Ag6InSn (Cmme), superlattice, 2/2 stacking
functional: DFT (r2SCAN)
volume: 18.6 Å^3/atom

InCu5 (P-3m1)
functional: DFT (r2SCAN)
volume: 13.6 Å^3/atom

Pd3In (Pm-3m)
functional: DFT (r2SCAN)
volume: 16.0 Å^3/atom

Pt3Rh3Mg4In2 (P4/mmm), 1 + 1 superlattice
functional: r2SCAN+D3(BJ)-ATM
volume: 15.6 Å^3/atom